Simulation summary

formula, symmetry, functional, result
AgNbTe2, Cm, r2SCAN+rVV10, mean Bader basin volume (Ag) 21.9 Å³; mean Bader basin volume (Nb) 16.0 Å³; mean Bader basin volume (Te) 30.0 Å³
Cs4AgAuI2, "P2/m, #10", r2SCAN+rVV10, mean Bader basin volume (Cs) 42.7 Å³; mean Bader basin volume (Ag) 55.9 Å³; mean Bader basin volume (Au) 54.2 Å³; mean Bader basin volume (I) 63.5 Å³
Ca3SiN3F, "C2/c, #15", r2SCAN, mean Bader basin volume (Ca) 12.5 Å³; mean Bader basin volume (Si) 3.2 Å³; mean Bader basin volume (N) 17.6 Å³; mean Bader basin volume (F) 15.8 Å³
CaMgAu2Al, "I-4m2, #119", r2SCAN, mean Bader basin volume (Ca) 14.8 Å³; mean Bader basin volume (Mg) 6.2 Å³; mean Bader basin volume (Au) 36.5 Å³; mean Bader basin volume (Al) 11.8 Å³